First-principles data

Q: What does r2SCAN+rVV10 with HSE06 band edges give for c-BN(110) covered by hexagonal ZnS(101̄0) [4H polytype]?
A: The valence band step from BN to ZnS is 1.20 eV and the conduction band step from BN to ZnS is -1.15 eV.